Calculated properties

r2SCAN predicts that Si segregated at the Σ5 (210)[001] symmetric tilt grain boundary in bcc Mo (substitutional at a Mo site 2.4 Å from the GB plane, one solute per 0.89 nm²) (remark: this method missed its lab check) has an energy change on moving the solute from a substitutional site in bulk Mo to the segregation site of -0.48 eV.